When polar orthorhombic (Pca21) HfO2 with Al on 6.25% of the cation sites and F on 3.12% of the anion sites (stress-free, one quasi-random Hf30Al2O62F2 cell) is calculated with LDA (remark: not checked against measurements), the lattice parameter a is 5.182 angstrom, the unit-cell edge b is 4.960 angstrom and the c-axis lattice constant is 4.988 angstrom.
When Al0.67Sc0.33N, layered hexagonal, buckling suppressed by constraint, Si dopant on 18.8% and compensating V_cation on 6.25% of cation sites (zero pressure, one Al20Sc16Si9N48 SQS) is calculated with LDA (remark: not checked against measurements), the lattice parameter a is 3.369 angstrom and the c-axis lattice constant is 4.251 angstrom.
We ran r²SCAN+rVV10 on wurtzite GaN with 8.33% Y on the cation sublattice ((0001) film, equibiaxial strain +1%, one SQS realization, cell contents Ga44Y4N48) (remark: not checked against measurements) and found that its lattice parameter a is 3.264 angstrom and its c-axis lattice constant is 5.177 angstrom.
When polar orthorhombic (Pca21) ZrO2 with Se on 1.56% of the anion sites (Zr32O63Se supercell, zero stress) is calculated with r²SCAN (remark: not checked against measurements), the lattice parameter a is 5.309 angstrom, the unit-cell edge b is 5.097 angstrom and the c-axis lattice constant is 5.111 angstrom.